Calculated properties

crystal  symmetry  case  theory  remark  conduction-band effective mass [m_e]
beta-V₂O₅  P2₁/m  -  r²SCAN+rVV10  -  1.08
Cd₂Mg₃ZnS₆  Pm  -  DFT (PBEsol)  -  0.20
Be₃HgTe₂S₂  Cmm2  -  r²SCAN+rVV10  -  0.18
GaB2P2Sb  P3m1  -  GLLB-SC  -  0.34
NiRe₂O₈  P3̄m1  -  vdW-DF2  doubtful  5.36
In₃GaTeSe₃  Pm  two-dimensional (2D) nanosheet, 2 ML  DFT (LDA)  -  0.14
MgI₂  P3m1  two-dimensional (2D) nanosheet, 4 ML  HSE06+D3  -  0.38
γ-Mg₂GeO₄  -  -  DFT (PBEsol)  -  0.33
Bi₇SbS₁₂  Pm  -  rev-vdW-DF2  -  0.43
W₂Mo₃S₂Se₈  Cm  two-dimensional (2D) nanosheet, 2 ML  rVV10  -  0.61
In₃GaSe₃S  Pm  -  r²SCAN+D4  -  0.14
GeBiSbTe₄  Pm  -  DFT (LDA)  doubtful: the gap is so narrow that the bands may be inverted  0.16
PdPtOCl2  C2/c  -  DFT (PBEsol)  doubtful  1.49
ZrSnS₄  Imma  -  rSCAN  -  0.26
ZrSnO4  I41md  -  DFT (PBEsol)  -  0.35
Cs₂Rb₂Na₄SeS₃  I4mm  -  DFT (r2SCAN)  -  0.29
Na₄In₃RhSe₈  R3̄m  -  hybrid DFT (HSE06)  -  0.39
Ca₂LaInSe₂S₂  P2/m  -  MS1  doubtful: the gap is so narrow that the bands may be inverted  0.60
BaTa₂O₆  P3̄1m  -  TM  doubtful  2.28
CdZn₄S₄Te  C2  -  DFT (r2SCAN)  -  0.17
WSSe  Pnma  -  HISS  doubtful  0.49
BaMnWO6  P312  -  TASK  doubtful  2.73
Rb4K4Ag4AsP3  Cm  -  DFT (r2SCAN)  -  0.40
Na2Li3SbO5  Cm  -  AM05  -  0.45
Na₃Sr₂CaSb₂Bi  Amm2  -  HISS  -  0.17
Zn₄Sn₃GeN₈  P1  -  DFT (PBEsol)  -  0.07
CdPSe2S  C2/m  -  r²SCAN+D3(BJ)  -  0.25
Cs₅KH₄F₂  C2/m  -  DFT (r2SCAN)  doubtful  0.71
MgPb₄S₂Se₃  R3m  -  r²SCAN+rVV10  -  0.25
Bi₄SeS₃Cl₄  Pm  -  r²SCAN+D4  -  0.59
HfSn₂SiO₈  Immm  -  LAK  -  0.34
NaSc₂NbN₄  Fmm2  -  DFT (r2SCAN)  -  1.52